Within DFT (r2SCAN), an In atom (bonded to 5 O and 1 H; to 5 O without the defect; 1.92 Å from the defect) at an O vacancy holding one H (charge +1; as H on metal; the missing O was bonded to 1 In, 1 Ga and 1 Zn; nearest metals In at 1.9 Å, Ga at 2.3 Å, Zn at 2.4 Å, In at 2.8 Å and In at 3.4 Å) in amorphous InGaZnO<sub>4</sub> (a-InGaZnO<sub>4</sub>) (remark: such values missed their lab check, which had only other elements; a learned potential made the glass) is found to have a ¹¹⁵In quadrupole coupling C_Q (eQV_zz/h) of -76 MHz and an electric field gradient asymmetry parameter of 0.75.